DFT results

RPBE predicts that a perfect crystal of fcc Cu (pulled normal to (001) at 0 K with the lateral lattice held and no shear, in its smallest cell, which allows no slip, tension positive) has a normal stress σ at a strain of 18% of 17.0 GPa, a normal stress σ at a strain of 21% of 18.4 GPa, a normal stress σ at a strain of 24% of 19.5 GPa, a normal stress σ at a strain of 27% of 20.1 GPa, a normal stress σ at a strain of 30% of 20.4 GPa and a normal stress σ at a strain of 31.5% of 20.5 GPa.